1. C8H8BF2LiN2O4(100) surface (space group P21/m), terminated by F (out of C2F) over B, O2F, 2 C, 2 H, 2 O, 2 H, 2 H, 2 C, Li, 2 C (out of C2F) and C2H2: r²SCAN+rVV10 occupied surface-state level above the bulk VBM 1.05 eV, empty surface state depth below EC 0.23 eV, isotropic surface stress f (tensile positive) 0.0 N/m
2. Sm3OsO7(101) surface (space group Cmcm), terminated by half a layer of O over O and O: r2SCAN (remark: 4f levels left out) occupied surface-state level above the bulk VBM 0.70 eV, empty surface state depth below EC 0.19 eV, isotropic surface stress f (tensile positive) 1.3 N/m
3. C20H26MnN4O12S2(011) surface (space group P-1), terminated by H over H2O and 2 O: r²SCAN+rVV10 occupied surface-state level above the bulk VBM 0.14 eV, isotropic surface stress f (tensile positive) 0.1 N/m
4. SrZnF4(112) surface (space group I41/a), terminated by F over 2 F: r2SCAN occupied surface-state level above the bulk VBM 0.88 eV, isotropic surface stress f (tensile positive) 0.7 N/m
5. In2Te2S(130) surface (space group Imm2), terminated by In over Te: r²SCAN+rVV10 occupied surface-state level above the bulk VBM 0.36 eV, isotropic surface stress f (tensile positive) -0.1 N/m
6. o-diphosphorus pentoxide(010) surface, terminated by half a layer of O over O and P: r2SCAN occupied surface-state level above the bulk VBM 0.26 eV, empty surface state depth below EC 1.57 eV, isotropic surface stress f (tensile positive) 3.2 N/m
7. BaMnB2O5(001) surface (space group P21/c), terminated by Mn over O: r²SCAN+U occupied surface-state level above the bulk VBM 0.34 eV, empty surface state depth below EC 0.50 eV, isotropic surface stress f (tensile positive) 0.3 N/m
8. Pr(HF)(BF4)2F(001) surface (space group P21/m), terminated by 2 F (out of HF3) over B, F, F, HF (out of HF3) and F: r2SCAN (remark: 4f levels left out) occupied surface-state level above the bulk VBM 1.84 eV, empty surface state depth below EC 0.13 eV, isotropic surface stress f (tensile positive) -0.3 N/m
9. orthorhombic Ba2SiO4 (space group Pnma), (100) surface, ending in Ba over 3 O, Si and BaO: r2SCAN occupied surface-state level above the bulk VBM 0.68 eV, empty surface state depth below EC 1.24 eV, isotropic surface stress f (tensile positive) 0.4 N/m
10. Sr2FeTaO6(10-1) surface (space group P21/c), terminated by 2 O over O: r²SCAN+U occupied surface-state level above the bulk VBM 0.59 eV, isotropic surface stress f (tensile positive) 0.8 N/m
11. MoTe2O7(011) surface (space group P21/c), terminated by half a layer of O over Te: r2SCAN occupied surface-state level above the bulk VBM 0.41 eV, isotropic surface stress f (tensile positive) 0.3 N/m
12. perovskite yttrium scandate(121) surface, terminated by O over 2 O, O and O: r2SCAN occupied surface-state level above the bulk VBM 0.36 eV, empty surface state depth below EC 0.17 eV, isotropic surface stress f (tensile positive) 0.9 N/m
13. Ba2TaN3(010) surface (space group C2/c), terminated by 2 Ba over 2 N, 2 Ba and 2 N: r2SCAN occupied surface-state level above the bulk VBM 0.11 eV, isotropic surface stress f (tensile positive) 1.1 N/m
14. Ba2CrNbO6(10-10) surface (space group P63/mmc), terminated by half a layer of O over Ba3Nb2O2: r²SCAN+U occupied surface-state level above the bulk VBM 1.26 eV, isotropic surface stress f (tensile positive) 0.0 N/m
15. beta-Y2Si2O7 (space group C2/m), (010) surface, ending in Y over 2 O: r2SCAN occupied surface-state level above the bulk VBM 0.32 eV, empty surface state depth below EC 0.78 eV, isotropic surface stress f (tensile positive) 0.7 N/m
16. BiMg2VO6(221) surface (space group Cmcm), terminated by half a layer of O over half a layer of O and O: r2SCAN occupied surface-state level above the bulk VBM 0.42 eV, empty surface state depth below EC 0.10 eV, isotropic surface stress f (tensile positive) 0.9 N/m
17. ZnMoF5(001) surface (space group C2/c), terminated by half a layer of ZnF over F: r²SCAN+U occupied surface-state level above the bulk VBM 0.93 eV, empty surface state depth below EC 0.31 eV, isotropic surface stress f (tensile positive) -0.5 N/m
18. C4H8Cl2NpO3(11-1) surface (space group C2/c), terminated by Cl (out of HCl) over H, H (out of HCl) and H: r²SCAN+rVV10 occupied surface-state level above the bulk VBM 0.36 eV, isotropic surface stress f (tensile positive) -0.1 N/m
19. In2TeS4(100) surface (space group I4/m), terminated by 2 S over In2Te: r²SCAN+rVV10 occupied surface-state level above the bulk VBM 0.13 eV, isotropic surface stress f (tensile positive) 0.0 N/m
20. calcio-olivine (C2S), (010) face, terminated by half a layer of Ca over O: r2SCAN occupied surface-state level above the bulk VBM 0.63 eV, empty surface state depth below EC 0.79 eV, isotropic surface stress f (tensile positive) 1.2 N/m
21. Ba2LaAg5S6 (space group C2/m), (31-1) surface, ending in S over Ag: r2SCAN occupied surface-state level above the bulk VBM 0.10 eV, isotropic surface stress f (tensile positive) 0.2 N/m
22. Ca2MnHfO6(10-1) surface (space group P21/c), terminated by O over O and O: r²SCAN+U occupied surface-state level above the bulk VBM 0.55 eV, empty surface state depth below EC 0.51 eV, isotropic surface stress f (tensile positive) 1.7 N/m
23. MgIn2S4 (space group Fd-3m), (110) surface, ending in half a plane of S over half a plane of In, half a plane of S and MgInS2: r2SCAN occupied surface-state level above the bulk VBM 0.62 eV, isotropic surface stress f (tensile positive) 0.1 N/m
24. SrBi2Ta2O9 (SBT) (space group Aea2), (100) face, terminated by half a layer of O over SrBi2Ta2O3: r2SCAN occupied surface-state level above the bulk VBM 0.23 eV, isotropic surface stress f (tensile positive) 0.0 N/m
25. MnP2O7(010) surface (space group P21/c), terminated by O over O: r²SCAN+U occupied surface-state level above the bulk VBM 0.38 eV, empty surface state depth below EC 0.54 eV, isotropic surface stress f (tensile positive) -0.6 N/m
26. elpasolite Rb2NaYF6 (space group Fm-3m), (111) surface, ending in half a plane of Na over RbF3: r2SCAN occupied surface-state level above the bulk VBM 0.22 eV, isotropic surface stress f (tensile positive) -0.4 N/m
27. SrGeTeO6(11-20) surface (space group P312), terminated by 2 O over O: r2SCAN occupied surface-state level above the bulk VBM 0.97 eV, empty surface state depth below EC 0.56 eV, isotropic surface stress f (tensile positive) 1.0 N/m
28. antipolar orthorhombic zirconium dioxide(010) surface, terminated by O over Zr, O and O: r2SCAN occupied surface-state level above the bulk VBM 0.31 eV, isotropic surface stress f (tensile positive) -1.0 N/m
29. K2InCl5·H2O(100) surface (space group Pnma), terminated by Cl over O: r2SCAN occupied surface-state level above the bulk VBM 0.13 eV, isotropic surface stress f (tensile positive) 0.4 N/m
30. CaZrTeO6(10-12) surface (space group P-31c), terminated by O over O, O and O: r2SCAN occupied surface-state level above the bulk VBM 0.65 eV, empty surface state depth below EC 0.58 eV, isotropic surface stress f (tensile positive) 0.8 N/m
31. CaTiSiO5 (calcium titanium silicate) (space group C2/c), (100) face, terminated by O over O and CaTiSiO: r2SCAN occupied surface-state level above the bulk VBM 0.49 eV, isotropic surface stress f (tensile positive) 2.5 N/m
32. wolframite-type scandium niobate(001) surface, terminated by O over O and ScNb: r2SCAN occupied surface-state level above the bulk VBM 0.46 eV, isotropic surface stress f (tensile positive) 0.9 N/m